{"compound": "Ge1 Si2", "space_group": "Imm2", "method": "HSE06@PBE", "calculated band gap [eV]": 1.12}
{"compound": "AgCu3O2", "system": "(0001) film, about 12 Å thick (on the ordered crystal's own axes), with Se for the outermost O", "method": "HSEsol", "calculated band gap [eV]": 2.14}